Formula, Space group, Functional, Result
ScTe2, "P-3m1, no. 164", r²SCAN+rVV10, elongation of the equilibrium shape 1; flatness of the equilibrium shape 1.8; share of the equilibrium shape on its main form of face 53 %; mean surface energy of the equilibrium shape 0.31 J/m²; formation energy of a 5 nm particle -0.962 eV per atom; sphericity of the equilibrium shape 0.88
ScZr3O, Pm-3m, DFT-r2SCAN, elongation of the equilibrium shape 1; flatness of the equilibrium shape 1; share of the equilibrium shape on its main form of face 49.4 %; mean surface energy of the equilibrium shape 1.52 J/m²; formation energy of a 5 nm particle -0.920 eV per atom; sphericity of the equilibrium shape 0.93
Fe2AlO6, "P321, no. 150", DFT-r2SCAN, elongation of the equilibrium shape 1; share of the equilibrium shape on {0001} 0.0 %
CaIn2Sb2, "P63/mmc, no. 194", r²SCAN+rVV10, elongation of the equilibrium shape 1.15; flatness of the equilibrium shape 1; share of the equilibrium shape on its main form of face 37 %; mean surface energy of the equilibrium shape 0.705 J/m²; formation energy of a 5 nm particle -0.396 eV per atom; sphericity of the equilibrium shape 0.96
CoPSe, "Pbca, no. 61", r²SCAN+rVV10, elongation of the equilibrium shape 1.09; flatness of the equilibrium shape 1.398; share of the equilibrium shape on its main form of face 42 %; mean surface energy of the equilibrium shape 1.27 J/m²; formation energy of a 5 nm particle -0.343 eV per atom; sphericity of the equilibrium shape 0.84
beta-PtO2, "Pnnm, no. 58", r²SCAN+rVV10, elongation of the equilibrium shape 1.25; flatness of the equilibrium shape 1.018; share of the equilibrium shape on its main form of face 36 %; mean surface energy of the equilibrium shape 2.07 J/m²; formation energy of a 5 nm particle -0.493 eV per atom; sphericity of the equilibrium shape 0.93
Sc4Ge2C, "I4/mmm, no. 139", DFT-r2SCAN, elongation of the equilibrium shape 1; flatness of the equilibrium shape 1.433; share of the equilibrium shape on its main form of face 42 %; mean surface energy of the equilibrium shape 1.22 J/m²; formation energy of a 5 nm particle -0.689 eV per atom; sphericity of the equilibrium shape 0.86
Y4TiN4, "I4/m, no. 87", DFT-r2SCAN, elongation of the equilibrium shape 1; flatness of the equilibrium shape 1.07; share of the equilibrium shape on its main form of face 58 %; mean surface energy of the equilibrium shape 1.13 J/m²; formation energy of a 5 nm particle -1.480 eV per atom; sphericity of the equilibrium shape 0.87
Cs3As2Cl9, "P-3m1, no. 164", r²SCAN+rVV10, elongation of the equilibrium shape 1; flatness of the equilibrium shape 1.3; share of the equilibrium shape on its main form of face 43 %; mean surface energy of the equilibrium shape 0.20 J/m²; formation energy of a 5 nm particle -1.558 eV per atom; share of the equilibrium shape on {0001} 34.7 %
Li5NbO5, "C2/m, no. 12", DFT-r2SCAN, elongation of the equilibrium shape 1.42; flatness of the equilibrium shape 1.31; share of the equilibrium shape on its main form of face 37 %; mean surface energy of the equilibrium shape 0.79 J/m²; formation energy of a 5 nm particle -2.391 eV per atom; sphericity of the equilibrium shape 0.84
CsGd2CuS4, "Cmcm, no. 63", DFT-r2SCAN, elongation of the equilibrium shape 1.05; flatness of the equilibrium shape 1.06; share of the equilibrium shape on its main form of face 62 %; mean surface energy of the equilibrium shape 0.46 J/m²; formation energy of a 5 nm particle -1.778 eV per atom; sphericity of the equilibrium shape 0.84
Y5Tl3, "P63/mcm, no. 193", r²SCAN+rVV10, elongation of the equilibrium shape 1; flatness of the equilibrium shape 1.17; share of the equilibrium shape on its main form of face 22 %; mean surface energy of the equilibrium shape 1.219 J/m²; formation energy of a 5 nm particle -0.213 eV per atom; sphericity of the equilibrium shape 0.98
HfCuGe, "I4/mmm, no. 139", DFT-r2SCAN, elongation of the equilibrium shape 1.06; flatness of the equilibrium shape 1; mean surface energy of the equilibrium shape 1.591 J/m²; formation energy of a 5 nm particle -0.334 eV per atom; sphericity of the equilibrium shape 0.88
Ni3O4, "Cmmm, no. 65", DFT-r2SCAN, elongation of the equilibrium shape 1.14; flatness of the equilibrium shape 1.11; mean surface energy of the equilibrium shape 1.317 J/m²; formation energy of a 5 nm particle -1.006 eV per atom
MnPd4, "Cmmm, no. 65", DFT-r2SCAN, elongation of the equilibrium shape 1; flatness of the equilibrium shape 1.06; mean surface energy of the equilibrium shape 1.588 J/m²; formation energy of a 5 nm particle -0.115 eV per atom; sphericity of the equilibrium shape 0.93
Ti2MnFe3, "P63/mmc, no. 194", DFT-r2SCAN, elongation of the equilibrium shape 1; flatness of the equilibrium shape 1.03; share of the equilibrium shape on its main form of face 31 %; mean surface energy of the equilibrium shape 2.41 J/m²; formation energy of a 5 nm particle 0.071 eV per atom; sphericity of the equilibrium shape 0.98
Ti7NbN8, "Fm-3m, no. 225", DFT-r2SCAN, elongation of the equilibrium shape 1; flatness of the equilibrium shape 1; mean surface energy of the equilibrium shape 1.486 J/m²; formation energy of a 5 nm particle -1.707 eV per atom
Ti3Si4, "Cmcm, no. 63", DFT-r2SCAN, elongation of the equilibrium shape 1.05; flatness of the equilibrium shape 1.13; share of the equilibrium shape on its main form of face 28 %; mean surface energy of the equilibrium shape 1.378 J/m²; formation energy of a 5 nm particle -0.422 eV per atom; sphericity of the equilibrium shape 0.93
Li6Ba2Mg, "C2/m, no. 12", r²SCAN+rVV10, elongation of the equilibrium shape 1.07; flatness of the equilibrium shape 1.006; share of the equilibrium shape on its main form of face 16 %; mean surface energy of the equilibrium shape 0.48 J/m²; formation energy of a 5 nm particle 0.123 eV per atom; sphericity of the equilibrium shape 0.97
LuCuO3, "Pnma, no. 62", r²SCAN+U, elongation of the equilibrium shape 1.07; flatness of the equilibrium shape 1.169; share of the equilibrium shape on its main form of face 28 %; mean surface energy of the equilibrium shape 1.44 J/m²; formation energy of a 5 nm particle -2.131 eV per atom; sphericity of the equilibrium shape 0.95
MgZn3Ga2, "Immm, no. 71", r²SCAN+rVV10, elongation of the equilibrium shape 1.03; flatness of the equilibrium shape 1.004; share of the equilibrium shape on its main form of face 48 %; mean surface energy of the equilibrium shape 0.89 J/m²; formation energy of a 5 nm particle 0.074 eV per atom; sphericity of the equilibrium shape 0.94
FePd5, "Cmmm, no. 65", DFT-r2SCAN, elongation of the equilibrium shape 1.01; flatness of the equilibrium shape 1.06; mean surface energy of the equilibrium shape 1.657 J/m²; formation energy of a 5 nm particle 0.058 eV per atom; sphericity of the equilibrium shape 0.94
YZr5N6, "C2/m, no. 12", DFT-r2SCAN, elongation of the equilibrium shape 1; flatness of the equilibrium shape 1.002; mean surface energy of the equilibrium shape 1.50 J/m²; formation energy of a 5 nm particle -1.769 eV per atom
BaSm2Te4, "Pnma, no. 62", r²SCAN+rVV10, elongation of the equilibrium shape 1.01; flatness of the equilibrium shape 1.106; share of the equilibrium shape on its main form of face 36 %; mean surface energy of the equilibrium shape 0.60 J/m²; formation energy of a 5 nm particle -1.674 eV per atom; sphericity of the equilibrium shape 0.93